rVV10 run on SnGe4SeTe4 (No. 8), -1% biaxial strain in the (100) plane finished: calculated lowest direct band-gap energy E_dir = 0.695 eV